When Li2FeCoO4 (I-4m2, no. 119) is calculated with PBEsol (remark: doubtful), the largest single-site spin moment (m_max) is 2.363 μB. We ran PBEsol+D3 on willemite-II Si3N4 (I-43d, no. 220) and found that its total-energy difference E − E_P63/m is 57.90 meV atom⁻¹. We ran r²SCAN on LiTaO3 (R-3c) (+4.5% biaxial strain in the (0001) plane) and found that its average electron effective mass is 0.63 m_0. We ran PBEsol on TiWNiCu (P4mm) and found that its ρ is 11.08 g/cc, its mean NN distance is 2.522 Å, its unit-cell edge length a is 3.035 Å, its lattice parameter c is 5.755 Å and its average of the 14 shortest interatomic distances from the Ni site is 2.710 Å.